Computed values

| compound | symmetry | case | theory | remark | result |
|---|---|---|---|---|---|
| β-Si3N4 | P63/m | interstitial Fe, charge +2, spin 2, about Ci symmetry, nucleus: Si with 4 N at 1.72 to 1.78 Å, 3.47 Å from the atom with the most spin, mean of 2 alike, the highest in isotropic coupling's size of 3 such | HSE06 hybrid DFT | - | net spin on the atom (in its Voronoi cell) 0.001 electrons; net d spin on the atom (in its PAW sphere) 0.001 electrons |
| diamond cubic Si | Fd-3m | Tl on Si's site, charge 0, spin 1/2, about C3v symmetry, nucleus: Tl with 4 Si at 2.52 to 2.64 Å, part of the defect, 2.64 Å from the atom with the most spin | HSE06 hybrid DFT | probably depends on the cell's size | net spin on the atom (in its Voronoi cell) 0.099 electrons; net s spin on the atom (in its PAW sphere) -0.003 electrons; net p spin on the atom (in its PAW sphere) 0.061 electrons; net d spin on the atom (in its PAW sphere) 0.007 electrons |
| baddeleyite-type HfO2 | - | interstitial H atom next to Al substituting for Hf, charge +1, spin 1/2, about C1 symmetry, nucleus: Hf with 7 O at 2.03 to 2.20 Å, 2.2 Å from the atom with the most spin | HSE06 hybrid DFT | a lower, rearranged state exists | net spin on the atom (in its Voronoi cell) -0.011 electrons; net p spin on the atom (in its PAW sphere) -0.001 electrons; net d spin on the atom (in its PAW sphere) -0.010 electrons |
| 4H-SiC | P63mc | interstitial C, 4H polytype, charge -1, spin 1/2, about Cs symmetry, nucleus: C with 4 Si at 1.82 to 1.92 Å, 3.7 Å from the atom with the most spin, mean of 2 alike | r2SCAN on HSE06 geometries | - | net spin on the atom (in its Voronoi cell) 0.018 electrons |
| low quartz (SiO2) | - | Nb substituting for Si, charge 0, spin 1/2, about C2 symmetry, nucleus: Si with 4 O at 1.61 Å, 3.22 Å from the atom with the most spin, mean of 2 alike | HSE06 hybrid DFT | - | net spin on the atom (in its Voronoi cell) 0.002 electrons; net p spin on the atom (in its PAW sphere) 0.001 electrons; net d spin on the atom (in its PAW sphere) 0.001 electrons |
| HfSiO4 | I41/amd | Si on Hf's site, charge -1, spin 1/2, about C1 symmetry, nucleus: Hf with 8 O at 2.07 to 2.27 Å, 6.85 Å from the atom with the most spin | HSE06 hybrid DFT | - | net spin on the atom (in its Voronoi cell) 0.001 electrons; net d spin on the atom (in its PAW sphere) 0.001 electrons |
| sinoite (Si2N2O) | - | Zn substituting for Si, charge -1, spin 1/2, about C1 symmetry, nucleus: Si with 1 O at 1.62 Å and 3 N at 1.71 to 1.73 Å, 1.73 Å from the atom with the most spin, the higher in isotropic coupling's size of 2 such | r2SCAN on HSE06 geometries | - | net spin on the atom (in its Voronoi cell) -0.005 electrons |
| rutile SnO2 | P4_2/mnm | interstitial H atom next to a Sn vacancy defect, charge -2, spin 1/2, about C1 symmetry, nucleus: Sn with 6 O at 1.95 to 2.09 Å, 4.74 Å from the atom with the most spin | PBEsol on HSE06 geometries | - | net spin on the atom (in its Voronoi cell) 0.000 electrons |